α-quartz SiO2 in P3221, C on Si's site next to a vacancy of O, charge -1, spin 1/2, about C1 symmetry, nucleus: O with 2 Si at 1.60 to 1.62 Å, 2.81 Å from the atom with the most spin by HSE06 -> spin-up minus spin-down p occupation in the atom's PAW sphere 0.012 electrons
α-aluminium oxide, (V<sub>O</sub> + F<sub>O</sub>) complex, charge 0, spin 1/2, about C1 symmetry, nucleus: O with 4 Al at 1.84 to 1.98 Å, 3.79 Å from the atom with the most spin by HSE06 -> spin-up minus spin-down p occupation in the atom's PAW sphere 0.011 electrons
indium gallium zinc oxide in P2/m, Sb<sub>Ga</sub>, Ga and Zn ordered in rows, charge +1, spin 1/2, about Cs symmetry, nucleus: O with 1 Ga at 1.91 Å, 2 Zn at 2.06 Å and 1 Sb at 2.15 Å, 2.15 Å from the atom with the most spin by HSE06 (remark: this charge is never the stable one) -> spin-up minus spin-down p occupation in the atom's PAW sphere 0.050 electrons
monoclinic hafnium dioxide in P2<sub>1</sub>/c, Cu<sub>Hf</sub>, charge -2, spin 1/2, about C1 symmetry, nucleus: O with 1 Cu at 1.93 Å and 2 Hf at 2.01 to 2.08 Å, 1.93 Å from the atom with the most spin by HSE06 -> spin-up minus spin-down p occupation in the atom's PAW sphere 0.055 electrons
zinc monoxide, (V<sub>Zn</sub> + Mg<sub>Zn</sub>) complex, charge -1, spin 1/2, about Cs symmetry, nucleus: O with 3 Zn at 2.00 to 2.01 Å, with the most spin by HSE06 -> spin-up minus spin-down p occupation in the atom's PAW sphere 0.679 electrons
sinoite (disilicon dinitride oxide), V<sub>Si</sub>, charge -3, spin 1/2, about C1 symmetry, nucleus: N with 2 Si at 1.65 to 1.67 Å, with the most spin by HSE06 -> spin-up minus spin-down p occupation in the atom's PAW sphere 0.463 electrons
ordered Hf<sub>0.5</sub>Zr<sub>0.5</sub>O<sub>2</sub> in Pc, (V<sub>O</sub> + F<sub>O</sub>) complex, polar orthorhombic phase, Hf and Zr in alternate (001) planes, charge 0, spin 1/2, on the O site with 2 Hf and 1 Zr at a mean 2.11 Å and the O site with 2 Hf and 2 Zr at a mean 2.19 Å, about C1 symmetry, nucleus: O with 2 Hf at 2.03 to 2.13 Å and 1 Zr at 2.17 Å, 5.0 Å from the atom with the most spin by HSE06 -> spin-up minus spin-down p occupation in the atom's PAW sphere 0.003 electrons
monoclinic zirconium oxide in P2<sub>1</sub>/c, Ti<sub>Zr</sub>, charge +1, spin 1/2, about C1 symmetry, nucleus: O with 3 Zr at 2.03 to 2.21 Å, 2.78 Å from the atom with the most spin by HSE06 (remark: a lower, rearranged state exists) -> spin-up minus spin-down p occupation in the atom's PAW sphere 0.033 electrons